Computed values

NbV7B8 (C2), +2% biaxial strain in the (001) plane | DFT-HSE06 | mean density of states in a window of roughly ±0.4 eV centred on EF: 0.279 states/eV per atom